crystal  symmetry  system  method  result
rhombohedral Li$_{2}$TaNbO$_{6}$  R$\bar{3}$  -2% uniaxial strain along [1-100]  PW91  theoretical band gap 2.68 eV
BAlN2  P3m1  -  DFT-PBEsol  density 3.327 g/cm³; mean distance to the nearest neighbour 1.641 Å; lattice constant a 2.851 Å; lattice constant c 4.665 Å; mean distance from the B site to its 4 nearest neighbours 1.676 Å